Calculated properties

the titanium mercury sulfide TiHgS2 (R-3m) was studied in PBEsol, where its formation energy equals -1.0 eV per atom.

ordered Mg0.75Cd0.25S (P-43m) was studied in r2SCAN, where its formation energy equals -1.4 eV per atom.

triple perovskite Ba3CoNb2O9 was studied in r2SCAN, where its formation energy equals -3.0 eV per atom.

IrNiCu9Al (P3m1) was studied in rev-vdW-DF2 (remark: doubtful: it includes the strain energy of another functional's geometry), where its formation energy equals 0.0 eV per atom.

the silver scandium gallium selenide Ag3ScGa2Se6 (I-4) was studied in PBEsol, where its formation energy equals -0.6 eV per atom.

Ca5Au4In (P4/mmm) was studied in PBEsol, where its formation energy equals -0.7 eV per atom.

Within PBEsol, Y5Ga3 (P63/mcm) is found to have a formation energy of -0.5 eV per atom.

Cs6OSe2 (P-3m1) was studied in WC (remark: doubtful: it includes the strain energy of another functional's geometry), where its formation energy equals -1.3 eV per atom.

Within PBEsol, NiPtCo6 intermetallic (P4/nmm) is found to have a formation energy of 0.0 eV per atom.

Within PET-OMat-S (machine-learned potential), PtCo8 intermetallic (I4/mmm) is found to have a formation energy of 0.0 eV per atom.

BiSeCl (P21/m) was studied in r2SCAN+D3(BJ), where its formation energy equals -0.8 eV per atom.

NiPtAuZn intermetallic (P4/mmm) (spins ferromagnetic) was studied in PBEsol, where its formation energy equals -0.2 eV per atom.

Within PET-MAD-S 1.6 (machine-learned potential), ordered Sr2Zn0.5Cd0.5 (P4/nmm) is found to have a formation energy of -0.2 eV per atom.

Within r2SCAN, Lu3MnFeSb3O14 (R-3m) (remark: not the ground state) is found to have a formation energy of -2.4 eV per atom.

Within PET-OMAD-S (machine-learned potential), the zinc indium antimonide Zn2InSb2 (I4/mmm) is found to have a formation energy of 0.0 eV per atom.

C10H18Br2N4O2Sn (P-1) was studied in r2SCAN+D3(BJ), where its formation energy equals -0.3 eV per atom.